Formula, Case, Theory, Remark, C_Q (e²qQ/h) of ¹⁷O [MHz], Electric field gradient asymmetry parameter
amorphous InGaZnO4 (cooled at 3 K/ps), "O atom (bonded to 1 In, 2 Ga and 1 Zn at 1.90 to 2.18 Å), defect-free, quenched sample 1", DFT-r2SCAN, such values missed their lab check; a learned potential made the glass, -2.49, 0.71